DFT results

crystal; symmetry; functional; result
Sr₂AcSbO₆; P2₁/c, monoclinic; r2SCAN; "effective electron mass in the b direction 0.40 m_0; electron effective mass along a direction 2° from [100] 0.41 m_0; electron effective mass in a direction tilted 2 degrees from the perpendicular to the ab plane 0.42 m_0"
Nd2Cu(SO4)2(TeO3)2; P-1; r2SCAN; electron effective mass at 12° from the normal to the bc plane 41 m_0
Fr3OsO4; I4/mmm; r2SCAN; "in-plane electron effective mass m*_ab 11 m_0; electron effective mass m_e* along the c direction 15 m_0"
CrTa₂O₅N; Cmmm, orthorhombic; r2SCAN+U; "electron effective mass along the a axis 0.71 m_0; electron effective mass m_e* along the c direction 0.87 m_0; effective electron mass in the b direction 1.8 m_0"
BaCrThN4; P21/m; r2SCAN; "effective electron mass in the b direction 1.2 m_0; electron effective mass in a direction tilted 4 degrees from the c axis 1.3 m_0; electron effective mass at 4° from the normal to the bc plane 12 m_0"
Sr2CdSnCl8; P2/m; r2SCAN+rVV10; "effective electron mass in the b direction 0.49 m_0; electron effective mass in a direction tilted 10 degrees from the c axis 1.5 m_0; electron effective mass at 10° from the normal to the bc plane 12 m_0"
rubidium sodium plutonium chloride (Rb₂NaPuCl₆); P2₁/c, monoclinic; r2SCAN+rVV10; effective electron mass in the b direction 46 m_0
potassium hafnium oxide (K₂Hf₂O₅); Pnna, orthorhombic; r2SCAN; "effective electron mass in the b direction 1.0 m_0; electron effective mass m_e* along the c direction 1.7 m_0; electron effective mass along the a axis 2.2 m_0"
sodium strontium indium arsenide (NaSrInAs₂); C2/m, monoclinic; r2SCAN+rVV10; "effective electron mass in the b direction 0.093 m_0; electron effective mass in a direction tilted 16 degrees from the perpendicular to the ab plane 0.12 m_0; electron effective mass along a direction 16° from [100] 0.17 m_0"
sodium cobalt palladium oxide (Na₂CoPdO₄); P2/m, monoclinic; r2SCAN+U; "electron effective mass along a direction 3° from [100] 0.41 m_0; effective electron mass in the b direction 1.6 m_0; electron effective mass in a direction tilted 3 degrees from the perpendicular to the ab plane 3.0 m_0"
C₈H₂₀I₄N₂O₂Pb; C2/c, monoclinic; r2SCAN+rVV10; "effective electron mass in the b direction 0.28 m_0; electron effective mass along the a axis 0.29 m_0"
SiP₂Se₆; R3, rhombohedral; r2SCAN+rVV10; "in-plane electron effective mass m*_ab 0.24 m_0; electron effective mass m_e* along the c direction 0.37 m_0"
C₄H₆Mn₂O₆; P2₁/c, monoclinic; r2SCAN+U+rVV10; "electron effective mass along the a axis 1.1 m_0; electron effective mass perpendicular to the ab plane 2.0 m_0; effective electron mass in the b direction 3.0 m_0"
C₁₀H₁₁CoNO₈; P2₁, monoclinic; r2SCAN+rVV10; electron effective mass along the a axis 13 m_0
sodium lithium cerium oxide (Na₂Li₂CeO₄); C2/m, monoclinic; r2SCAN; effective electron mass in the b direction 7.7 m_0
NaTc12Br25; P-1; r2SCAN+rVV10; "effective mass of electrons at an angle of 2° to [01−1] 1.6 m_0; electron effective mass along a direction 21° from [100] 17 m_0; effective mass of electrons at an angle of 3° to [1−1−1] 24 m_0"